At the DFT (LDA) level, a bilayer of boron phosphide on MoSSe (S-Mo-Se from the bottom) in AbA Ca stacking (sites lettered from the bottom, anions in capitals, strained to a common lattice) (remark: not checked against measurements) shows an energy relative to AbA Bc stacking of 51.72 meV per unit cell, a van der Waals gap (distance between facing atomic planes) of 3.624 Å, a change in electrostatic potential from the bottom vacuum to the top vacuum of 884.5 mV and a rigid-layer LBM frequency of 46.3 cm⁻¹. At the r2SCAN+rVV10 level, a bilayer of boron phosphide on WSSe (S-W-Se from the bottom) with its upper layer shifted 5/12 of the cell's long diagonal from AbA Ab stacking (sites lettered from the bottom, anions in capitals, strained to a common lattice, AbA Bc is at 1/3) (remark: not checked against measurements) shows an energy relative to AbA Bc stacking of 9.68 meV per unit cell, a van der Waals gap (distance between facing atomic planes) of 3.528 Å and a change in electrostatic potential from the bottom vacuum to the top vacuum of 791.0 mV.